Calculated properties

| Crystal | Space group | System | Method | Remark | Result |
|---|---|---|---|---|---|
| MgYAl(101̄0) surface | P6̄2m | 12.6 Å thin film | r2SCAN | - | mean NN distance 2.934 angstrom; separation of the film's two opposite outermost atomic planes 11.50 angstrom; smallest interatomic separation 2.830 angstrom |
| Zr₄GeSi(101) surface | P4/mcc | 8.3 Å thin film | r2SCAN | - | mean NN distance 2.771 angstrom; separation of the film's two opposite outermost atomic planes 6.752 angstrom; smallest interatomic separation 2.664 angstrom |
| Sc2Pt5Zn | - | (100) film, about 8 Å thick (on the ordered crystal's own axes), with Rh for the outermost Pt | PBEsol | - | mean NN distance 2.610 angstrom; vertical distance between the top and bottom atoms 7.589 angstrom; substituent–host nearest-neighbor distance in the film 2.499 angstrom |
| Mn₃Sn₂(101̄1) surface | R3̄m | 8.9 Å thin film | PBEsol | not the ground state; doubtful | mean NN distance 2.461 angstrom; separation of the film's two opposite outermost atomic planes 8.352 angstrom |
| TaVB₃(001) surface | Cmcm | 6.1 Å thin film | r2SCAN | - | mean NN distance 1.983 angstrom; separation of the film's two opposite outermost atomic planes 4.683 angstrom; smallest interatomic separation 1.740 angstrom |
| Ni₃Si₄(112̄0) surface | R3̄m | 7.2 Å thin film | r2SCAN | - | mean NN distance 2.252 angstrom; separation of the film's two opposite outermost atomic planes 5.611 angstrom; smallest interatomic separation 2.199 angstrom |
| Sc2CoIn | P4/mmm | (110) surface, 6.7 Å film | r2SCAN | - | mean NN distance 2.793 angstrom; separation of the film's two opposite outermost atomic planes 4.790 angstrom; smallest interatomic separation 2.584 angstrom |
| Ti₃Te | - | thin (111)-oriented layer, t ≈ 7 Å, outermost Ti atoms replaced with Sn | PBEsol | - | mean NN distance 2.804 angstrom; vertical distance between the top and bottom atoms 5.949 angstrom; substituent–host nearest-neighbor distance in the film 3.008 angstrom |
| Pt₃Ni₄(112̄0) surface | R3̄m | 6.6 Å thin film | r2SCAN | - | mean NN distance 2.456 angstrom; separation of the film's two opposite outermost atomic planes 5.417 angstrom; smallest interatomic separation 2.307 angstrom |
| La₂YSb₂(100) surface | P4/mbm | 12.5 Å thin film | PBEsol | - | mean NN distance 3.142 angstrom; separation of the film's two opposite outermost atomic planes 10.77 angstrom; smallest interatomic separation 3.043 angstrom |
| UPd₂Ge₂(100) surface | I4/mmm | 6.1 Å thin film | PBEsol | not the ground state | mean NN distance 2.556 angstrom; separation of the film's two opposite outermost atomic planes 4.602 angstrom; smallest interatomic separation 2.414 angstrom |
| Zr₂W₂C₃(112̄0) surface | R3̄m | 4.7 Å thin film | r2SCAN | - | mean NN distance 2.080 angstrom; separation of the film's two opposite outermost atomic planes 3.201 angstrom; smallest interatomic separation 1.932 angstrom |